Formula  Space group  Functional  Result
tetragonal KMg$_{4}$AsP$_{2}$  P4/mmm  r2SCAN shifted to the HSE06 gap  n(E ⊥ c) at 589 nm 2.82; refractive index n$_{c}$ at 589 nm 2.77
Rb3GdBr6  C2  r2SCAN+rVV10 shifted to the HSE06 gap  index of refraction at 589 nm for light polarized perpendicular to the ab-plane 1.59; n (E ∥ a, λ = 589 nm) 1.60; refractive index along the b axis at 589 nm 1.60
monoclinic K$_{2}$RhH$_{2}$F$_{8}$  P2$_{1}$/c  r2SCAN shifted to the HSE06 gap  refractive index along the b axis at 589 nm 1.49; n at 589 nm along the indicatrix axis 4° from the crystallographic c axis 1.54; refractive index at 589 nm nearly normal to the bc plane 1.58
Rb2CaHfTe4  P2/m  r2SCAN+rVV10 shifted to the HSE06 gap  n at 589 nm along the indicatrix axis 34° from the crystallographic c axis 2.83; refractive index along the b axis at 589 nm 3.08; refractive index at 589 nm in a direction 17° from the a axis 3.35
orthorhombic CsK$_{2}$GaBr$_{4}$ (cesium potassium gallium bromide)  Cmcm  r2SCAN+rVV10 shifted to the HSE06 gap  n (E ∥ a, λ = 589 nm) 1.86; refractive index along the b axis at 589 nm 1.84; refractive index n$_{c}$ at 589 nm 1.81
rhombohedral Na$_{2}$PbGeBr$_{6}$  R3  r2SCAN+rVV10 shifted to the HSE06 gap  n(E ⊥ c) at 589 nm 2.25; refractive index n$_{c}$ at 589 nm 2.26
monoclinic KCuCl$_{4}$ (potassium copper chloride)  P2$_{1}$/c  r2SCAN+rVV10 shifted to the HSE06 gap  n at 589 nm along the indicatrix axis 4° from the crystallographic c axis 2.78; refractive index along the b axis at 589 nm 3.20; refractive index at 589 nm nearly normal to the bc plane 3.66
trigonal Tl$_{2}$MnTeO$_{6}$  P$\bar{3}$1c  r2SCAN+U+rVV10 shifted to the HSE06 gap  n(E ⊥ c) at 589 nm 2.51; refractive index n$_{c}$ at 589 nm 2.38
monoclinic C$_{12}$H$_{21}$F$_{2}$NO$_{3}$S  P2$_{1}$  r2SCAN+rVV10 shifted to the HSE06 gap  n at 589 nm along the indicatrix axis 36° from the crystallographic c axis 1.56; refractive index along the b axis at 589 nm 1.61; refractive index at 589 nm in a direction 12° from the a axis 1.62
rhombohedral Na$_{3}$LiFeH$_{6}$ (sodium lithium iron hydride)  R$\bar{3}$m  r2SCAN shifted to the HSE06 gap  n(E ⊥ c) at 589 nm 1.74; refractive index n$_{c}$ at 589 nm 1.76
monoclinic Li$_{3}$Tb$_{2}$SbS$_{6}$  C2/m  r2SCAN shifted to the HSE06 gap  index of refraction at 589 nm for light polarized perpendicular to the ab-plane 2.69; refractive index along the b axis at 589 nm 2.92; n (E ∥ a, λ = 589 nm) 2.92
triclinic AsS$_{5}$F  P1  r2SCAN+rVV10 shifted to the HSE06 gap  refractive index (589 nm, nearly ⊥ ab plane) 2.26; index of refraction at 47° to the b-axis for a wavelength of 589 nm 2.58; refractive index at 589 nm in a direction 36° from the a axis 2.75
Ba10CuZn4W5O30  C2/m  r2SCAN shifted to the HSE06 gap  n at 589 nm along the indicatrix axis 54° from the crystallographic c axis 2.05; refractive index at 589 nm in a direction 26° from the a axis 2.08; refractive index along the b axis at 589 nm 2.08
orthorhombic KUTaO$_{6}$ (potassium uranium tantalum oxide)  Imma  r2SCAN shifted to the HSE06 gap  n (E ∥ a, λ = 589 nm) 2.03; refractive index along the b axis at 589 nm 2.03; refractive index n$_{c}$ at 589 nm 2.00
monoclinic CuAsO$_{4}$  C2/m  r2SCAN+rVV10 shifted to the HSE06 gap  refractive index at 589 nm in a direction 18° from the a axis 1.84; refractive index along the b axis at 589 nm 3.06; n at 589 nm along the indicatrix axis 17° from the crystallographic c axis 3.11
BaYZn3CoO7  Cmc21  r2SCAN+U shifted to the HSE06 gap  n (E ∥ a, λ = 589 nm) 1.99; refractive index along the b axis at 589 nm 2.02; refractive index n$_{c}$ at 589 nm 1.99